Calculated properties

| crystal | symmetry | case | theory | remark | result |
|---|---|---|---|---|---|
| Si3C2Ge | Cm | -1.5% biaxial strain in the (001) plane | SevenNet-l3i5 (machine-learned potential) | - | mean atomic volume 13.4 A^3/atom |
| BaPd2Cd | Pmmn | - | r²SCAN | - | calculated E_gap 0.00 eV |
| Ga5Y4Ge | No. 12 | - | PET-MAD-S 1.6 (machine-learned potential) | without LO-TO splitting | top zone-centre optical mode 203 cm⁻¹ |
| ilmenite CdSnO3 | R-3 | +1.2% uniaxial strain along [1-100] | r2SCAN+D3(BJ)-ATM | - | mean atomic volume 13.0 A^3/atom |
| Mn2Al7 | No. 12 | - | GGA-PBEsol | - | calculated E_gap 0.00 eV |
| InCs2Sb | No. 11 | +1% uniaxial strain along [010], other dimensions held | RS-DDH | - | calculated E_gap 0.94 eV |
| NiPdCo | No. 44 | - | SOGGA | - | near-Fermi-level density of states (DOS, window half-width ≈ 0.2 eV) 0.917 states/eV per atom; Fermi velocity averaged over the Fermi surface 3.203 10⁵ m/s; degree of spin polarisation around EF -68.72 %; largest single-site spin moment (m_max) 1.860 Bohr magnetons |
| Li2CdSn | Fm-3m | - | SevenNet-0 (machine-learned potential) | - | E_form -0.32 eV per atom |